Compound; System; Theory; Remark; Result
hydroxylated (-111) surface of monoclinic HfO2, with 2.3 terminal and 2.3 bridging OH per nm², after 3.1 OH per nm² have been exchanged for Cl; one impact of a neutral 25 eV Ar atom, incident along the normal, aimed at a point 0.1 Å from the highest Hf atom, on a line that passes 1.87 Å from O at the top and 0.10 Å from Hf 1.0 Å below the top, slab at 0 K; r2SCAN molecular dynamics; one trajectory, not a mean; "Ar projectile depth at deepest penetration (from the topmost host atom, positive downward) -0.54 Å; minimum projectile–Cl distance along the trajectory 2.50 Å; minimum projectile–H distance along the trajectory 2.28 Å; minimum projectile–Hf distance along the trajectory 1.58 Å; minimum projectile–O distance along the trajectory 2.09 Å"
bare (0001) surface of β-Si3N4 in a reconstructed form; one impact of a neutral 15 eV Ar atom, incident along the normal, on a line that passes 1.78 Å from N 0.8 Å below the top and 0.46 Å from Si 1.9 Å below the top, slab at 0 K; r2SCAN molecular dynamics; one trajectory, not a mean; "Ar projectile depth at deepest penetration (from the topmost host atom, positive downward) 0.53 Å; minimum projectile–N distance along the trajectory 2.09 Å; minimum projectile–Si distance along the trajectory 1.74 Å; maximum E_recoil over all Si atoms of the slab 1.73 eV; maximum E_recoil over all N atoms of the slab 1.08 eV"
α-cristobalite SiO2(101) with 4.9 × 10¹⁴ F atoms/cm²; one impact of a neutral 50 eV Ar atom, incident along the normal, aimed at a point 0.1 Å from the highest Si atom, on a line that passes 0.72 Å from F 1.3 Å above the top and 0.10 Å from Si 0.1 Å below the top, slab at 0 K; r2SCAN molecular dynamics; one trajectory, not a mean; "Ar projectile depth at deepest penetration (from the topmost host atom, positive downward) -0.92 Å; minimum projectile–F distance along the trajectory 1.44 Å; minimum projectile–O distance along the trajectory 1.74 Å; minimum projectile–Si distance along the trajectory 1.74 Å; maximum E_recoil over all Si atoms of the slab 3.51 eV; maximum E_recoil over all O atoms of the slab 4.02 eV"
bare W(110) plus 7.1 Cl/nm²; one impact of a neutral 25 eV Ar atom, incident along the normal, aimed at a point 0.1 Å from the highest atom, which is Cl, on a line that passes 0.08 Å from Cl 1.9 Å above the top and 1.30 Å from W 0.1 Å below the top, slab at 0 K; r2SCAN molecular dynamics; one trajectory, not a mean; "Ar projectile depth at deepest penetration (from the topmost host atom, positive downward) -3.00 Å; minimum projectile–Cl distance along the trajectory 1.61 Å; maximum E_recoil over all W atoms of the slab 6.03 eV; maximum E_recoil over all Cl atoms of the slab 13.82 eV"